Computed values

Formula & Space group & Method & Remark & Energy of mixing from FeIr4 and FeRh4 in the I4/m structure [meV/atom] \\
\hline
FeIr3Rh & Cm & DFT-LDA & not the ground state; doubtful: it includes the strain energy of another functional's geometry & -13.70 \\